When AgZn3GaS5 in P1 is calculated with DFT-HSE06, the calculated widest gap near the Fermi level is 2.797 eV and the calculated gap between filled and empty levels is 2.797 eV.